DFT results

| Formula | Space group | System | lab value | Theory | Result |
|---|---|---|---|---|---|
| Na2Cu2MoO6 | C2 | - | - | PET-OMat-S (machine-learned potential) | bulk modulus B_0 66 GPa |
| Nb4CoS8 | P63/mmc | - | - | PBEsol | near-Fermi-level density of states (DOS, window half-width ≈ 0.4 eV) 0.448 states/eV per atom |
| rutile hafnium dioxide | - | - | HfO2 (phase not stated): static permittivity = 25 (298 K) | PBEsol | ε_s 26.1 |
| InAl5Sb6 | C222, No. 21 | under uniaxial strain of +2.4% in the [100] direction | - | PBEsol | cell length a 6.374 Å; unit-cell edge length b 18.52 Å; c-axis length 6.177 Å; ρ_calc 4.466 g/cm3; average distance from each atom to its closest neighbor 2.690 Å; distance from aluminum to the closest atom in its first coordination shell 2.675 Å |
| ordered ZnSe0.25Te0.75 | P3m1, No. 156 | - | - | PBEsol | m_h* (harmonic average over directions) 0.211 m_e; G_Hill 24.28 GPa; Young's modulus (Voigt–Reuss–Hill average) 63.16 GPa; second-order elastic constant C11 86.87 GPa; second-order elastic constant C12 39.13 GPa |
| Y2SnTiO6 | R32, No. 155 | - | - | PBEsol+U | m_h* (harmonic average over directions) 2.264 m_e |
| GaB3N2P2 | Imm2, No. 44 | ε_biax = +0.8% in the (010) plane | - | GFN1-xTB (tight binding) | strain energy 1.614 meV/atom; avg. in-plane stress (+ = tension) 2.285 GPa |
| RbSn2Sb3O12 | R-3, No. 148 | - | - | r²SCAN | volume 16.7 Å³/atom |
| NbVN2 | Pmmn, No. 59 | - | - | MACE-MPA-0 (machine-learned potential) | energy relative to the ordered P-6m2 structure 15.40 meV/atom |
| GeTiO3 | Pm-3m, No. 221 | - | - | PBE | electron effective mass m* 0.28 m_e |
| NbW3S7Se | Pm, No. 6 | under uniaxial strain of +1% in the [100] direction | - | GFN1-xTB (tight binding) | near-Fermi-level density of states (DOS, window half-width ≈ 0.4 eV) 0.327 states/eV per atom; strain energy 0.907 meV/atom; σ (uniaxial, tension positive) 1.585 GPa |
| tetragonal Ruddlesden-Popper Sr3Hf2O7 | - | - | - | LDA | theoretical lowest direct bandgap 3.709 eV |